First-principles data

## BaPbTi2O6 in P4mm
PBE+U results
remark: doubtful: it includes the strain energy of another functional's geometry
ΔH$_{mix}$ relative to PbTiO$_{3}$ (P4mm) and BaTiO$_{3}$ (P4mm): 7.012 meV/atom